optB88-vdW//rev-vdW-DF2 predicts that the reaction AlH2(EtCp)* → AlH(EtCp)* + H* on Al/Ru-terminated RuAl(110) (remark: the same calculation in rev-vdW-DF2 missed its lab check; an adsorbate's ring lies on the surface, and has nearly left its metal; the top lies below the separated reactants or products) has an activation energy from the adsorbed reactant of 0.05 eV.
r2SCAN meta-GGA gives a (11-20)-oriented surface of IrAl3 (space group P63/mmc) (structure type: Na3As, slab: 17.1 Å, cell: 1×1 (relaxed), plane spacing at cut: 2.13 Å, termination: Ir + Al on both sides, site: Al, depth below outermost atom: 2.19 Å) an outward displacement from the ideal bulk position of 0.09 Å, a lateral displacement relative to the bulk-terminated position of 0.00 Å, a partial charge from Bader analysis of 1.90 e and a shortest Al-Ir interatomic distance of 2.554 Å.
PBEsol ΔSCF on HSE06 geometries predicts that an O atom (bonded to 1 Si at 1.59 Å and 1 Hf at 1.96 Å with an angle of 154°; 3.2 Å from the defect's centre; 1.5 Å into the amorphous SiO2 from the interface) at an O vacancy with added 2 H (charge 0; 1.2 Å into the monoclinic HfO2 from the interface) in a stack of monoclinic HfO2(001) slab supported on non-crystalline SiO2 (remark: atoms' shifts narrowly missed their lab check; one small model of the interface) has a XPS binding-energy shift of O 1s from the same atom's defect-free value of 0.10 eV, an initial-state O 1s binding energy shift relative to the same atom in the defect-free structure of 0.16 eV and a core-hole screening contribution to the O 1s shift with respect to the same atom in the absence of the defect of -0.06 eV.
HSE06 hybrid DFT gives a Ga–Sc defect pair (Ga_Mg–Sc_Mg) in periclase (MgO) (charge state -1, total spin 1/2, approximate point group C2v) a net spin magnetization summed over all Ga sites of 0.04 electrons, a net spin magnetization summed over all Mg sites of 0.10 electrons, a net spin magnetization summed over all O sites of 0.19 electrons and a net spin magnetization summed over all Sc sites of 0.67 electrons.
ωB97M-V//r2SCAN+rVV10 predicts that the etch reaction ZrF4(s) + en(g) → ZrF4(en)(g) (en = ethylenediamine) of ZrF4 in its bulk form (space group C2/c) (remark: only r2SCAN+rVV10 has a lab check's verdict) has an overall reaction energy per atom removed of 0.71 eV.
r2SCAN meta-GGA predicts that an H atom (of a hydroxyl; nearest O at 0.970 and 1.96 Å; its O has Zn at 2.05 Å (which has 4 O), Zn at 2.15 Å (4 O), In at 2.30 Å (5 O)) at interstitial H (charge -1; as a hydroxyl; nearest metals Zn at 2.6 Å, Zn at 2.7 Å, Ga at 2.7 Å, In at 2.8 Å and Ga at 2.9 Å) in a-In–Ga–Zn–O with cation ratio In:Ga:Zn = 1:3:2 (remark: such values missed their lab check, which had only other elements; a learned potential made the glass; metals trap two of the electrons, and in HSE06 such forms are almost never as stable as charge +1) has a quadrupolar coupling C_Q(²H) of 0.279 MHz and an asymmetry ηQ of the quadrupole coupling tensor of 0.06.
LDA + Landauer transport predicts that Co substituting for Sc at the Σ3 (112)[1-10] symmetric tilt grain boundary in L12 Al3Sc (1.22 solute atoms per nm²) (remark: the same calculation in r2SCAN missed its lab check on pure metals' clean boundaries; what a magnetic solute adds depends strongly on the functional; the functionals differ on the solute's moment; may not be converged; its magnetic state is unsure) has a solute-induced increase in specific grain boundary resistance of 0.22 fΩ m², a resistance–area product (RA) of 1.95 fΩ m², a mean electron reflection probability of 52.4 % and a Landauer conductance per unit area of 0.2680 ×10¹⁵ S/m².
LDA on r2SCAN+rVV10 geometries predicts that a free-standing (111) film of 6 cation layers cut from polar orthorhombic (Pca21) HfO2 (polar axis c, 1×2 cell, with 2 × (OH⁻ added on the positive face and H⁺ added on the negative face), doped with 2 La for Hf and 1 O vacancy per 90 Å² cell, dopants in the outermost cation layer at the polarization's negative face) (remark: the same calculation in r2SCAN+rVV10 missed its lab check; includes a lasting rearrangement of the host) has an energy change on moving La from the middle of the film to the given site (negative if favorable) of -1.671 eV per La.
DFT (PBEsol) gives the band of the scissor of CH2 bonded to C and N (mixed with the antisymmetric deformation of CH3 bonded to C; 2 modes per cell) at the reacting site after the step N-H* + Hf(NEtMe)4 → N-Hf(NEtMe)3* + HNEtMe on Si(100)-(2×1) surface made up of H–Si–Si–NH2 dimers with all NH2 groups on one side of the row (slab model with a cell area of 1.2 nm²) (remark: not checked against measurements; the product may have lower forms) an IR band intensity per simulation cell (electric field along the surface normal) of 2.9 km/mol.
PBE0-D3(BJ)/SMD//B3LYP-D4 predicts that Sn–O bond cleavage in Sn(CH3)(OH)2-OSn(OH)2CH3 (tin-oxo photoresist cluster model) by HBr in aqueous solution (reactants plus 3 explicit H2O, preformed etchant complex conc. 1 M, incoming group attaches to the metal first) (remark: this method missed its lab check; the change with temperature is unreliable; the metal has fewer neighbors than in many solids, so may react far more easily than its film; the metal may hold too few waters; ωB97M-V's barriers on metals are below measured ones; forms with a further bridge, which can be much lower, were left out) has a log10 of the per-bond transition state theory rate in s⁻¹ at 80 °C with 1 M preformed etchant complex of 9.0.
RPBE//rev-vdW-DF2 predicts that the reaction MoO2Br2(g) + 3 SiHCl3(g) + 5 H2(g) → MoSi2(s) + SiBr2(g) + 9 HCl(g) + 2 H2O(g) (remark: this method missed its lab check, putting depositions too far uphill) has a ZPE-uncorrected reaction energy (electronic energies only) of 5.77 eV, a Gibbs free energy of reaction at 200 °C and 1 bar partial pressure of each gas of 3.88 eV, a Gibbs free energy of reaction at 300 °C and 1 bar partial pressure of each gas of 3.42 eV and a Gibbs free energy of reaction at 400 °C and 1 bar partial pressure of each gas of 2.98 eV.
HISS gives substitutional nitrogen (N_O) near the interface in an amorphous HfO2-on-In3GaZn2O8 stack, both layers amorphous (interface 1, depth 0.5 Å into a-In3GaZn2O8, CN(Ga) = 1, CN(Hf) = 1, CN(Zn) = 1) (remark: one site in one model; a metastable level in HSE06; the glass itself may hold the carrier; includes a wider rearrangement of the stack; not converged with the cell's size; its depth differs with its charge; the same calculation in HSE06 missed its lab check) a (+5/+4) charge transition level above the VBM of amorphous In3GaZn2O8 of 2.43 eV.
r2SCAN meta-GGA predicts that Na dissolved in RhAl (space group Pm-3m) (chemical potentials bounded by the elemental phases or spontaneous vacancy formation, competing compounds not considered) (remark: this method missed its lab check; this route is in doubt) has an equilibrium Ea for Rh-vacancy-assisted diffusion from the ground-state site, Rh-rich of 8.68 eV, an activation energy for Al-vacancy-mediated diffusion at equilibrium under Rh-rich conditions, referenced to the most stable site of 2.34 eV, an activation energy for Rh-vacancy-mediated diffusion at equilibrium under Al-rich conditions, referenced to the most stable site of 3.43 eV and an equilibrium Ea for Al-vacancy-assisted diffusion from the ground-state site, Al-rich of 4.22 eV.
HSE06 hybrid DFT gives a Ca–vacancy defect pair (Ca_Zr–V_O) in m-ZrO2 (charge -1, spin 1/2, on the O site with 3 Zr at a mean 2.09 Å, about C1 symmetry, nucleus: O with 2 Zr at 1.99 to 2.03 Å and 1 Ca at 2.29 Å, 3.68 Å from the atom with the most spin) a ¹⁷O principal hyperfine coupling constant (smallest in magnitude) of -4.89 MHz, an oxygen-17 hyperfine interaction tensor eigenvalue with the middle absolute value of -5.01 MHz, a ¹⁷O HFC principal value Aii (greatest in magnitude) of -9.58 MHz and a core contribution to the ¹⁷O Fermi contact term of 1.08 MHz.
PBEsol on HSE06 geometries predicts that Pd on Ti's site in rutile TiO2 (space group P42/mnm) (charge +2, spin 1, about Cs symmetry, nucleus: O with 3 Ti at 1.91 to 2.04 Å, 2.76 Å from the atom with the most spin, mean of 4 alike) (remark: a lower, rearranged state exists) has an a_iso(¹⁷O) of -1.03 MHz, an axial component of the ¹⁷O hyperfine tensor, (A∥ − A_iso)/2 of -2.64 MHz, a ¹⁷O quadrupolar coupling constant CQ of 0.90 MHz and a net unpaired spin inside the atomic Voronoi polyhedron of 0.033 electrons.
HSE06 hybrid DFT gives N on O's site next to Ta on Hf's site in monoclinic HfO2 (space group P21/c) (charge -1, spin 1/2, on the O site with 4 Hf at a mean 2.20 Å, about C1 symmetry, nucleus: O with 2 Hf at 2.03 to 2.12 Å and 1 Ta at 2.09 Å, 2.09 Å from the atom with the most spin) a ¹⁷O principal hyperfine coupling constant (smallest in magnitude) of 0.24 MHz, an oxygen-17 hyperfine interaction tensor eigenvalue with the middle absolute value of 6.40 MHz, a ¹⁷O HFC principal value Aii (greatest in magnitude) of 6.89 MHz and a core contribution to the ¹⁷O Fermi contact term of 0.13 MHz.